First-principles data

Within rev-vdW-DF2, PdSeS (P21/c) (-2% uniaxial strain along [001]) is found to have a lattice parameter a of 5.732 angstrom, a unit-cell edge length b of 7.782 angstrom, a unit-cell parameter c of 5.540 angstrom, a calculated density of 5.846 g/cc, an average distance from each atom to its closest neighbor of 2.298 angstrom and a shortest center-to-vertex distance in the S coordination polyhedron of 2.131 angstrom. Within DFT (PBE), a 2D sheet of ZrSeTe (remark: doubtful) is found to have a work function of 4.91 eV. Within MACE-MPA-0 (machine-learned potential), bunsenite (nickel oxide) (biaxially strained by -2% in the (110) plane) is found to have an elastic strain energy of 9.253 meV atom⁻¹ and an average of the two in-plane principal stresses (tension taken as positive) of -7.728 GPa. Within rSCAN, tetrairon nitride (Fe₄N) (Pm3̄m) (uniaxial ε_[001] = +1%, ε_⊥ = 0) (remark: doubtful) is found to have an elastic strain energy of 1.052 meV atom⁻¹ and a uniaxial stress (tension positive) of 3.019 GPa. fluorite-type PtSn₂ was studied in rSCAN, where its mean density of states in a window of roughly ±0.2 eV centred on E_F equals 0.320 states/eV per atom and its mean magnitude of the group velocity on the Fermi surface equals 9.391 10⁵ m/s. CdHgTe₂ (P4̄m2) (uniaxial [100] strain of +2%) was studied in Stillinger-Weber (force field), where its average volume per atom equals 34.1 Å^3/atom. AlGaAsP (Pmm2) (-1.2% biaxial strain in the (010) plane) was studied in DFT (PBE), where its average electron effective mass equals 0.38 m₀. Within PBE+D3(BJ), Mo₃VS₄Se₄ (P3m1) is found to have a lattice parameter a of 3.212 angstrom, a unit-cell parameter c of 24.63 angstrom, a calculated density of 5.908 g/cc, an average distance from each atom to its closest neighbor of 2.429 angstrom, a shortest center-to-vertex distance in the Mo coordination polyhedron of 2.402 angstrom and a largest Mo–ligand distance in the first coordination shell of 2.524 angstrom. Pb₅C₄Ge (R3m) (at p = 2 GPa) was studied in DFT (PBEsol), where its lattice parameter a equals 3.792 angstrom, its unit-cell parameter c equals 48.69 angstrom, its calculated density equals 9.503 g/cc, its average distance from each atom to its closest neighbor equals 2.315 angstrom, its shortest center-to-vertex distance in the Pb coordination polyhedron equals 2.246 angstrom and its largest Pb–ligand distance in the first coordination shell equals 2.315 angstrom. Within DFT (PBE), ScGa₃O₆ (R3) is found to have a theoretical energy band gap of 3.11 eV. CsRbPb2Cl6 (P4/mmm) was studied in DFT (PBE), where its average electron effective mass equals 0.25 m₀. Within DFT (PBE), KAuSeO₆ (P312) (at p = 4 GPa) (remark: without LO-TO splitting) is found to have a highest phonon wavenumber at q = 0 (without LO–TO splitting) of 662 cm-1.